crystal; symmetry; system; theory; remark; result
SrCa3P2; R-3m; -; HISS; -; computed Eg 0.00 eV
Y₃AuCu₂; P4/mmm; -; optB88-vdW; -; atomic volume 21.6 A^3/atom
Zr2Ti2BiSb; I4mm; -; HSE06; without LO-TO splitting; maximum zone-center phonon frequency (no LO-TO splitting) 295 cm⁻¹
InGa4As2Sb3; Imm2; +2% biaxial strain in the (001) plane; PBEsol; -; atomic volume 27.7 A^3/atom
MgNi₂AuN; P4/mmm; -; SG4; -; "in-plane ρλ product 11.82 10⁻¹⁶ Ω m²; ρλ figure of merit for c-axis transport 10.74 10⁻¹⁶ Ω m²; Hill-averaged Poisson ratio 0.342; longitudinal sound speed in the polycrystalline material 5.062 km s⁻¹; aggregate shear-wave velocity VS 2.482 km s⁻¹; θD from the mean sound velocity 364.1 K"
RbNaCdS₂; I-4m2; -; PBEsol; -; electron effective mass 0.23 m_0
Pd₂In₃; P-3m1; uniaxially strained by +2.4% along [0001]; TM; doubtful; elastic strain energy 4.776 meV/atom
ordered Ge₀.₂Si₀.₈C; I-4; -; GFN1-xTB (tight binding); doubtful; electron effective mass 0.41 m_0